Computed values

Q: What does HSE06 on r2SCAN geometries give for the 84 O atoms in amorphous Ga-Zn oxide (Ga:Zn = 1:2) (defect-free, quenched sample 4) (remark: such values missed their lab check; a learned potential made the glass)?
A: The mean absolute ¹⁷O NQCC (C_Q) over all O nuclei is 3.74 MHz, the mean absolute ¹⁷O quadrupolar coupling constant C_Q over the 39 sites coordinated by 3 metal atoms is 4.93 MHz and the mean absolute ¹⁷O quadrupolar coupling constant C_Q over the 45 sites coordinated by 4 metal atoms is 2.71 MHz.

Q: What does r2SCAN meta-GGA give for the 108 O atoms in amorphous In-Ga oxide (In:Ga = 1:5) (defect-free, quenched sample 4) (remark: such values missed their lab check; a learned potential made the glass)?
A: The mean absolute ¹⁷O NQCC (C_Q) over all O nuclei is 4.81 MHz, the mean absolute ¹⁷O quadrupolar coupling constant C_Q over the 4 sites coordinated by 2 metal atoms is 5.94 MHz, the mean absolute ¹⁷O quadrupolar coupling constant C_Q over the 91 sites coordinated by 3 metal atoms is 5.08 MHz and the mean absolute ¹⁷O quadrupolar coupling constant C_Q over the 13 sites coordinated by 4 metal atoms is 2.58 MHz.